Bi₂MoO₅ (C2/m, monoclinic); r2SCAN+rVV10; net magnetization: 0.00 μ_B/atom
Al4WO8 (P21/c); hybrid DFT (HSE06); net magnetization: 0.00 μ_B/atom